Computed values

| Formula | Symmetry | Case | Theory | Density of states within about 0.4 eV of the Fermi level [states/eV per atom] | Spin polarisation near the Fermi level [%] | Net spin moment of the cell [μB] | Largest spin moment on one atom [μB] |
|---|---|---|---|---|---|---|---|
| Ta3Nb2VN6 | P3 | neutral N vacancy (next to 1 Nb, 3 Ta and 1 V), calculated in a cell of 36 atoms | DFT-PBE | 0.230 | 7.00 | 0.899 | 0.509 |